Calculated properties

Formula	Symmetry	Theory	Remark	Result
CdInPS	R3m	r²SCAN+rVV10 and r²SCAN	signs depend on the cell's orientation	piezoelectric stress constant (e<sub>15</sub>) -0.11 C/m²; piezoelectric stress constant (e<sub>22</sub>) -0.14 C/m²; piezoelectric stress constant (e<sub>31</sub>) -0.08 C/m²; piezoelectric stress constant (e<sub>33</sub>) 0.28 C/m²
MgZn4Se5	P3m1	r2SCAN	signs depend on the cell's orientation	piezoelectric stress constant (e<sub>15</sub>) 0.09 C/m²; piezoelectric stress constant (e<sub>22</sub>) 0.05 C/m²; piezoelectric stress constant (e<sub>31</sub>) 0.09 C/m²; piezoelectric stress constant (e<sub>33</sub>) -0.08 C/m²
GaAl(PO<sub>4</sub>)<sub>2</sub>	C2, No. 5	r2SCAN	signs depend on the cell's orientation	piezoelectric stress constant (e<sub>34</sub>) 0.03 C/m²; piezoelectric stress constant (e<sub>36</sub>) -0.09 C/m²
NiMnP2O7	C2	r²SCAN+U and HSE06	signs depend on the cell's orientation	piezoelectric stress constant (e<sub>14</sub>) 0.51 C/m²; piezoelectric stress constant (e<sub>16</sub>) 0.87 C/m²; piezoelectric stress constant (e<sub>21</sub>) -0.20 C/m²; piezoelectric stress constant (e<sub>22</sub>) -0.07 C/m²; piezoelectric stress constant (e<sub>23</sub>) -0.16 C/m²; piezoelectric stress constant (e<sub>25</sub>) 0.10 C/m²